Simulation summary

formula	symmetry	system	functional	remark	result
(101) surface of α-cristobalite SiO2 with 4.9 Q³ silanols/nm²	-	band of the Mo-O stretch of O bonded to Mo and Si (mixed with the Si-O stretch of O bonded to Mo and Si; one mode per cell) at the reacting site before the step O-MoCl4* + AlEt3 → O-MoEtCl3* + AlEt2Cl (earlier: MoCl5 binds at O-H and loses Cl as HCl), 1.6 nm² per periodic cell	DFT-PBEsol	-	average length of the stretching bonds 1.792 angstrom
zinc-blende GeSi	F-43m	Cd on Si's site, ordered model, charge -2	DFT-PBEsol	-	radial distance R of the 4 nearest Ge atoms from Cd 2.50 angstrom; Cd–Ge bond-stretching force constant (4 nearest Ge neighbours) 7.0 eV/Å²
Ag/Ag(110), single adatom	-	-	r²SCAN+rVV10	-	nearest Ag neighbor distance in the transition-state geometry of the most favorable hop 2.64 angstrom; height above the topmost atom of the clean surface at the saddle point of the lowest-barrier hop 1.22 angstrom; net Bader charge at the saddle point of the lowest-energy hopping path -0.01 e; magnitude of the adatom's Hirshfeld magnetic moment (spin only) at the easiest hop's transition state 0.00 μB
V_N near the interfaces of Si3N4 on polar-terminated Al0.25Ga0.75N	-	3.3 Å into the Al0.25Ga0.75N from interface 2, the N face, (000-1), of Al0.25Ga0.75N against Si3N4, total charge +2, reaction: H in the N vacancy → the vacancy + H on a nearby anion	DFT-r2SCAN	one path at one site in one model; a route with other bond changes is lower; the top is that of another move than the named bonds'; a higher saddle may be missing; more than one step, with one saddle converged; only H's modes are counted; not checked against measurements	ZPE(TS) − ZPE(initial state), H isotope 0.131 eV; zero-point vibrational energy (ZPVE) correction to the forward barrier height, deuterium case 0.093 eV; zero-point correction to the reverse barrier with hydrogen -0.021 eV; zero-point correction to the reverse barrier with deuterium -0.015 eV; ΔE_ZPE (reaction, H) 0.153 eV; zero-point vibrational energy (ZPVE) correction to the energy of reaction, deuterium case 0.108 eV
reaction Ti(CH3CH(CH3)O)2* → Ti(CH3CH(CH3)O)* + CH3CH(CH3)O* on Si/Ti-terminated Ti5Si3(0001)	-	-	harmonic transition-state theory on rev-vdW-DF2	this method missed its lab check on barriers; the program warned about an electronic state; the saddle has no imaginary mode on a rigid slab	log10(k_f/s⁻¹) at 200 °C 5.4; log10(k_f/s⁻¹) at 300 °C 6.7; log10(k_f/s⁻¹) at 400 °C 7.5; log10 of the reverse rate constant in s⁻¹ at 300 °C, per site at unit coverages 2.3
ionization equilibrium [Te(C6H5O7)(OH)4]⁻ ⇌ H⁺ + [TeO(C6H5O7)(OH)3]²⁻ in water	-	ligand, in any protonation state: citrate	ωB97M-V/SMD//B3LYP-D4 with 12 explicit outer waters	this method missed its lab check; the method's mean absolute error on like measurements is 1.6 log units	pK_a at 25 °C 2.5; ΔG°_rxn(25 °C) 14.2 kJ/mol
bcc Mo Σ13 (510)[001] symmetric tilt grain boundary containing Y	-	Mo substitutional site, 1.3 Å off the boundary plane, 1 solute/0.76 nm²	DFT-r2SCAN	this method missed its lab check	E_seg relative to a substitutional site in bulk Mo (negative if bound) -0.59 eV
non-crystalline In–Ga–Zn oxide with [In]:[Ga]:[Zn] = 3:1:1	-	O atom (bonded to 2 In and 1 Zn; 1.93 Å from the defect) at an O vacancy holding two H (charge +2; as one H on metal and a hydroxyl; the missing O was bonded to 2 In and 1 Ga; nearest metals Ga at 1.7 Å, In at 2.3 Å, In at 2.9 Å, In at 3.3 Å and Zn at 3.4 Å)	DFT-r2SCAN	not checked against measurements; a learned potential made the glass; includes a lasting rearrangement of the glass; without the cell's charged background, about 0.2 eV higher per unit of positive charge; with the core hole its sign may differ	O 1s XPS binding energy shift (initial-state approximation) referenced to the mean of all O sites in the defect-free film 0.17 eV; initial-state O 1s core-level binding energy shift relative to the same atom in the defect-free structure 0.51 eV
hydroxylated α-Al2O3(0001), with 15.3 bridging OH per nm²	-	C atom (in a molecule with no bond to the surface; bonded to 3 H and C; one of 6 alike) of intact adsorbed SiH2(NHtBu)2, coverage 0.73 per nm²	r²SCAN on r²SCAN+rVV10 geometries	-	ground-state Bader charge of C 0.00 e; QTAIM charge of C in the presence of the core hole, including the hole's charge -1.09 e; adsorbate Bader electron gain in the core-hole state (overstates charge transfer) 0.07; peak-to-peak variation of the initial-state carbon 1s shift among like atoms 0.21 eV
amorphous In-Ga-Zn oxide (In:Ga:Zn = 1:2:1)	-	O atom (of a hydroxyl; neighbours Ga at 1.85 Å (which has 4 O), Zn at 2.10 Å (4 O), Zn at 2.23 Å (3 O); H at 1.017 Å; 1.02 Å from the defect) at interstitial H (charge -1; as a hydroxyl; nearest metals Ga at 2.2 Å, Zn at 2.4 Å, Zn at 2.5 Å, Ga at 2.5 Å and Zn at 2.6 Å)	DFT-r2SCAN	not checked against measurements; a learned potential made the glass; metals trap two of the electrons, and in HSE06 such forms are almost never as stable as charge +1; includes a lasting rearrangement of the glass; without the cell's charged background, about 0.2 eV higher per unit of positive charge; with the core hole its sign may differ	O 1s XPS binding energy shift (initial-state approximation) referenced to the mean of all O sites in the defect-free film 0.26 eV; initial-state O 1s core-level binding energy shift relative to the same atom in the defect-free structure -0.54 eV
monoclinic HfO2	-	nearest-neighbor Nb_Hf–Y_Hf pair, charge -1, spin 1/2, about C1 symmetry, nucleus: Y with 7 O at 2.17 to 2.36 Å, part of the defect, 3.3 Å from the atom with the most spin	DFT-HSE06	-	Voronoi atomic spin population ρ 0.000 electrons
the gas-phase protolysis Ga(C2H5)2(NH2) + NH3 → Ga(C2H5)(NH2)2 + C2H6	-	-	r²SCAN-D4//ωB97X-D3(BJ)	-	molar reaction enthalpy Δ_rH at T = 298 K -56.0 kJ/mol
HfZrO4	#7	nearest-neighbor C_O–Ga_Hf pair, polar orthorhombic phase, alternating Hf and Zr (001) planes, +1 charge state, 4-fold coordinated O site, C1 symmetry	HSE06 at r²SCAN's lattice	-	⟨d(C–O)⟩ over 2 O neighbors of the defect C 1.462 angstrom
Pt at the Mo(110)/β-Si3N4(0001) coincidence interface	-	areal solute density 1/1.05 nm⁻², commensurate 15:2 surface cells, θ = 19.5°, ε(Si3N4) = 3.6%, 1.5%	DFT-r2SCAN	not checked against measurements; an idealized interface, with no sites tried inside the Si3N4; the fracture surfaces are metastable; the parted face has a broken bond, near which the guest sits; includes a transfer of charge that parted faces wouldn't have	ΔE_seg (free surface) for a solute moving from a bulk Mo substitutional site onto the Si3N4 fracture surface, negative if bound -0.80 eV
B/GaN(10-10) (single adatom, bare surface)	-	-	r²SCAN+rVV10	-	nearest N neighbor distance in the transition-state geometry of the most favorable hop 1.46 angstrom; height above the topmost atom of the clean surface at the saddle point of the lowest-barrier hop 0.62 angstrom; net Bader charge at the saddle point of the lowest-energy hopping path 1.59 e; magnitude of the adatom's Hirshfeld magnetic moment (spin only) at the easiest hop's transition state 0.21 μB
OH-terminated bixbyite Y2O3(111) with a bridging OH density of 3.1 nm⁻²	-	C atom (in C2H3O2; bonded to 3 H and C) of reacted acetic acid (split into C2H3O2 (on Y) and H (on O)), at a coverage of 0.52/nm²	HSE06 ΔSCF on r²SCAN+rVV10 geometries	its lab check passed, but had no case like this; other products may be lower	C 1s binding energy (referenced to the vacuum level of the adsorbate-free surface, calibrated to one measured line) 289.99 eV
the gas-phase dissociation BMe2(Me-amd)⁺ → BMe(Me-amd) + CH3⁺	-	Me-amd: N,N'-dimethylacetamidinato	ωB97M-V//ωB97X-D3(BJ)	not checked against measurements	energy change on dissociation at 0 K 5.50 eV
amorphous indium zinc oxide with an atomic In:Zn ratio of 5:1	-	O atom (neighbours In at 2.10 Å (which has 5 O), In at 2.11 Å (6 O), In at 2.14 Å (5 O), In at 2.34 Å (6 O); 2.11 Å from the defect) at an O vacancy (charge +2; the missing O was bonded to 4 In; nearest metals In at 2.1 Å, In at 2.4 Å, In at 2.6 Å, In at 3.1 Å and In at 3.1 Å)	DFT-r2SCAN	not checked against measurements; a learned potential made the glass; without the cell's charged background, about 0.2 eV higher per unit of positive charge; with the core hole its sign may differ	O 1s XPS binding energy shift (initial-state approximation) referenced to the mean of all O sites in the defect-free film 0.71 eV; initial-state O 1s core-level binding energy shift relative to the same atom in the defect-free structure 0.86 eV
monoclinic ZrO2	#14	nearest-neighbor Ti_Zr–O_i pair, charge -1, spin 1/2, about C1 symmetry, nucleus: O with 3 Zr at 2.06 to 2.12 Å, 4.46 Å from the atom with the most spin	DFT-HSE06	this charge is never the stable one	site-projected net spin of p character (PAW sphere) 0.015 electrons
bare β-Ga2O3(010)	-	ordered monolayer of the amine C10H6F17N (R-NH2 → RNH2*, R = 1H,1H,2H,2H-perfluorodecyl)	rev-vdW-DF2	this kind of calculation missed its lab check	preferred areal density based on per-molecule energy (1.46 versus 2.91) 1.46 molecules/nm²
Si(111) with one chemisorbed chlorine atom on every atop site	-	one impact of a neutral 25 eV Ar atom, 0° incidence (along the normal), aimed 0.1 Å from the top Si atom, passing an Cl 2.1 Å above the top at 0.10 Å and an Si at the top at 0.10 Å, slab temperature 0 K	r²SCAN molecular dynamics	not checked against measurements; one trajectory, not a mean	number of unrestored bonds in the slab between the remaining atoms, after relaxing 5; number of new bonds in the slab between the atoms that remain, after relaxing 6
pseudomorphic Si0.5Ge0.5 on Si(001)	-	Si atom (bonded to 1 H at 1.61 Å, 1 Si at 2.31 Å and 3 Ge at 2.36 to 2.62 Å; bonded to the added H; 8.0 Å into the Si0.5Ge0.5 from the other interface) at interstitial H (charge -1; 7.9 Å into the Si0.5Ge0.5 from the interface) in a stack	r²SCAN ΔSCF on HSE06 geometries	atoms' shifts narrowly missed their lab check; one small model of the interface; the frozen core made Si's shifts 12% too large in test molecules	defect-induced shift in the Si 2p binding energy of the same atom -0.47 eV
Ge(110)-H surface	-	reaction Si2Cl6(g) + H* → SiCl3* + SiHCl3(g) (exchange with a surface group; the two bonds swap partners) at a surface Ge atom, in-plane supercell area 1.36 nm²	r²SCAN+rVV10	not checked against measurements	activation energy from the adsorbed state 2.42 eV; energy of the transition state above the separated reactants 2.06 eV; reverse reaction barrier relative to the adsorbed product state 2.77 eV; overall activation energy, largest rise from any state to a later one, with desorption included 2.42 eV
non-crystalline In–Ga–Zn oxide with [In]:[Ga]:[Zn] = 1:3:6	-	Zn atom (bonded to 4 O at 1.92 to 2.00 Å) (the lower in coupling of 2 such), melt-quench model no. 6, without defects	LAK on r²SCAN geometries	such values missed their lab check; a learned potential made the glass	nuclear quadrupole coupling constant C_Q of ⁶⁷Zn -16.2 MHz